CsZnSb (P6₃/mmc, No. 194) / PBEsol / compression modulus 27 GPa
SrIrO₆I (P312, No. 149) / SevenNet-l3i5 (machine-learned potential) / compression modulus 84 GPa
LaLuP2 (P4/mmm) / HSE12s / compression modulus 83 GPa
Hf₂V₃Co (R3̄m, No. 166) / HSEsol / compression modulus 192 GPa
In₄AlP₅ (I4̄m2, No. 119) / PBEsol / compression modulus 71 GPa
Rb₄TlBr₅ (I4, No. 79) / PBEsol / compression modulus 15 GPa
Tl₂ZnSiTe₄ (I4̄2m, No. 121) / PBEsol / compression modulus 29 GPa
In₄AlP₄Sb (Imm2, No. 44) / PBEsol / compression modulus 64 GPa
RuCuAl (P4/nmm, No. 129) / SevenNet-0 (machine-learned potential) / compression modulus 182 GPa
Ga6AlP3As4 (R3m) / PET-OMAD-S (machine-learned potential) / compression modulus 70 GPa
SrMgNI (P63mc) / PBEsol / compression modulus 56 GPa
Ta₂Mo₂CN (P3̄m1, No. 164) / PET-MAD-S 1.6 (machine-learned potential) / compression modulus 240 GPa